Calculated properties

According to r²SCAN, As substituting for Si at the Σ9 (221)[1-10] symmetric tilt grain boundary in diamond-cubic Si (substituting for Si 1.2 Å from the boundary plane, charge +1, one solute atom per 1.33 nm²) (remark: not checked against measurements; no finite-size charge correction) has a segregation energy ΔE<sub>seg</sub> from a bulk Si substitutional site (negative if bound) of -0.07 eV.